Calculated properties

[r2SCAN + SOC] Pd3Bi2S2 [C2/m, monoclinic], holes (remark: The undoped crystal's own electrons and holes change the coefficient by 10 μV/K or more up to 10²¹ per cm³ at 300 K, up to 10²¹ at 600 K and up to 10²¹ at 900 K, and the second set's often at heavier doping and lower temperature too. Those values, of which some even have their sign reversed, hang on the overlap, and on giving electrons and holes the same relaxation time. r2SCAN can close a real gap. HSE06 gives these bands no gap): Seebeck coefficient at 900 K (doping 1e+18 per cm³) = -15 μV/K, Seebeck coefficient at 900 K (doping 1e+19 per cm³) = -15 μV/K, Seebeck coefficient at 900 K (doping 1e+20 per cm³) = -16 μV/K, Seebeck coefficient at 900 K (doping 1e+21 per cm³) = -21 μV/K
[HSE06 + SOC] orthorhombic antiperovskite Ca3SiO [Pnma, orthorhombic], holes: Seebeck coefficient at 600 K (doping 1e+18 per cm³) = 511 μV/K, Seebeck coefficient at 600 K (doping 1e+19 per cm³) = 319 μV/K, Seebeck coefficient at 600 K (doping 1e+20 per cm³) = 145 μV/K, Seebeck coefficient at 600 K (doping 1e+21 per cm³) = 44 μV/K